DFT results

We ran the study of a defect (r2SCAN, against HSE06's band edges) on Sr on La's site in LaAg5F8 in I-4m2 and found that its defect's formation energy in mid-gap, under the growth that favours it is 0.17 eV and its defect's formation energy in mid-gap on its cheapest site, under the growth that favours it is 0.17 eV.
When interstitial Na in BiSb7Te12 in C2/m is calculated with the study of a defect (r2SCAN+rVV10, against HSE06's band edges), the defect's formation energy in mid-gap, under the growth that favours it is 0.72 eV and the interstitial's formation energy in mid-gap, from its element is -0.99 eV.
We ran the study of a defect (r2SCAN+rVV10, against HSE06's band edges) on the point defect P_Te in As2SeTe2 in R-3m and found that its defect's formation energy in mid-gap, under the growth that favours it is 0.33 eV.
When Cu on Te's site in TeSO4 in Cc is calculated with the study of a defect (r2SCAN, against HSE06's band edges), the defect's formation energy in mid-gap, under the growth that favours it is 0.99 eV.